Simulation summary

[r2SCAN] asymmetric 50.1° grain boundary (2 -3 0)/(-2 8 -7) (Σ39) in bcc Mo: area-normalised excess volume = 0.25 Å, minimum Mo-Mo internuclear distance = 2.40 Å
[r2SCAN] the asymmetric 73° grain boundary (4 -1 -3)/(-2 1 15) in D023 Al3Zr: area-normalised excess volume = 0.38 Å, minimum Al-Al internuclear distance = 2.45 Å, shortest Al–Zr interatomic distance = 2.68 Å, minimum Zr-Zr internuclear distance = 3.06 Å
[r2SCAN] θ-CuAl2 grain boundary (asymmetric, 61°, planes (-5 5 -2)/(-1 1 1)): area-normalised excess volume = 0.15 Å, minimum Al-Al internuclear distance = 2.67 Å, shortest Al–Cu interatomic distance = 2.48 Å, minimum Cu-Cu internuclear distance = 2.39 Å
[r2SCAN] asymmetric 41.0° grain boundary (1 -11 7)/(3 -3 1) (Σ57) in CsCl-type RuAl: area-normalised excess volume = 0.38 Å, minimum Al-Al internuclear distance = 2.64 Å, shortest Al–Ru interatomic distance = 2.35 Å, minimum Ru-Ru internuclear distance = 2.33 Å
[r2SCAN] the asymmetric 50.1° grain boundary (2 -3 0)/(-2 8 -7) (Σ39) in fcc Al (remark: a lower structure may exist): area-normalised excess volume = 0.36 Å, minimum Al-Al internuclear distance = 2.60 Å
[r2SCAN] the asymmetric 50.1° grain boundary (2 -3 0)/(-2 8 -7) (Σ39) in fcc Ir: area-normalised excess volume = 0.38 Å, minimum Ir-Ir internuclear distance = 2.49 Å
[r2SCAN] antiphase boundary on (0 0 1) with displacement vector 1/2[1 0 0] in fluorite AuAl2: area-normalised excess volume = 0.07 Å, minimum Al-Al internuclear distance = 2.99 Å, shortest Al–Au interatomic distance = 2.59 Å, minimum Au-Au internuclear distance = 3.13 Å
[r2SCAN] the asymmetric 54.0° grain boundary (-2 -11 8)/(-4 -1 2) (Σ63) in fcc Cu: area-normalised excess volume = 0.23 Å, minimum Cu-Cu internuclear distance = 2.27 Å
[r2SCAN] antiphase boundary on (1 0 0) with displacement vector 1/3[0 0 1] in C11b MoSi2: area-normalised excess volume = 0.10 Å, minimum Si-Si internuclear distance = 2.53 Å, shortest Si–Mo interatomic distance = 2.49 Å, minimum Mo-Mo internuclear distance = 3.01 Å
[r2SCAN] the a fault with a vector of about [0.57 -0.57 0.57], which began as the antiphase boundary on (1 2 1) with displacement vector 1/2[1 -1 1] in CsCl-type ScAl (remark: it slid to another displacement vector as it relaxed): area-normalised excess volume = 0.32 Å, minimum Al-Al internuclear distance = 2.82 Å, shortest Al–Sc interatomic distance = 2.83 Å, minimum Sc-Sc internuclear distance = 3.13 Å
[r2SCAN] asymmetric 53° grain boundary (12 -10 -2 3)/(-4 -6 10 13) in hcp Ru: area-normalised excess volume = 0.25 Å, minimum Ru-Ru internuclear distance = 2.32 Å
[r2SCAN] the asymmetric 35.4° grain boundary (1 -4 1)/(-11 -4 5) (Σ27) in bcc Ta: area-normalised excess volume = 0.19 Å, minimum Ta-Ta internuclear distance = 2.61 Å
[r2SCAN] stacking fault on (1 1 0) with displacement vector 1/4[1 -1 1] in C11b WSi2: area-normalised excess volume = -0.06 Å, minimum Si-Si internuclear distance = 2.57 Å, shortest Si–W interatomic distance = 2.59 Å, minimum W-W internuclear distance = 3.18 Å
[r2SCAN] asymmetric 35.4° grain boundary (1 -4 1)/(-11 -4 5) (Σ27) in fcc Au: area-normalised excess volume = 0.31 Å, minimum Au-Au internuclear distance = 2.68 Å
[r2SCAN] Sc-rich antiphase boundary on (1 0 1) with displacement vector 1/2[1 -1 0] in L12 Al3Sc: excess volume per area (against the perfect crystal with as many atoms) = 0.25 Å, minimum Al-Al internuclear distance = 2.83 Å, shortest Al–Sc interatomic distance = 2.82 Å, minimum Sc-Sc internuclear distance = 3.08 Å
[r2SCAN] the asymmetric 46.4° grain boundary (12 -11 5)/(16 -3 -5) (Σ29) in fluorite CoSi2 (remark: a lower structure may exist): area-normalised excess volume = 0.13 Å, minimum Si-Si internuclear distance = 2.33 Å, shortest Si–Co interatomic distance = 2.14 Å, minimum Co-Co internuclear distance = 2.36 Å